DFT results

Compound, Space group, Method, Result
NbBe12, I4/mmm, derived from r2SCAN and from the RPA on formation and cohesion (on PBE's orbitals), formation energy correction (RPA) 0.01 eV/atom
YCo2Si2, "I4/mmm, #139", DFT-PBE, net magnetization 0.00 μB/atom
Be2(PO4)F, "P1, #1", DFT (r2SCAN), volume 9.6 Å³/atom
MgTlBi, "Pnma, #62", r2SCAN+rVV10, formation energy per atom -0.20 eV/atom
Na(NH3)NH2, Cm, DFT (r2SCAN), net magnetization 0.00 μB/atom
Hf2CS2, P-3m1, r2SCAN+rVV10, volume 17.9 Å³/atom
Bi2Ge2O7, "P-1, #2", hybrid DFT (HSE06), calculated band-gap energy 4.00 eV
Ba3V2S8, R-3m, DFT-PBE, density ρ 3.70 g/cm3; cohesive energy (E_coh) 4.61 eV/atom
BaSnS2, P21/c, DFT-PBEsol, "direction-averaged CLTE (PBEsol, full QHA, T = 300 K) 16.0 10⁻⁶/K; fraction of the positive expansion contribution compensated by NTE modes (mode Grüneisen parameter γ_i < 0) at 300 K, calculated with PBEsol 7 %"
ZnCo(OH)4, Cm, r2SCAN+rVV10, density ρ 4.04 g/cm3; decomposition energy (negative if stable) 47 meV atom⁻¹; cohesive energy (E_coh) 3.92 eV/atom
LiTcO4, "P21/c, #14", DFT (r2SCAN), density ρ 2.64 g/cm3; decomposition energy (negative if stable) 12 meV atom⁻¹; cohesive energy (E_coh) 4.98 eV/atom
NaAgBi2O4, "C2, #5", DFT (r2SCAN), volume 15.8 Å³/atom